We ran HISS on C3H5AuFN in P21/m, #11 and found that its calculated band gap is 5.0 eV.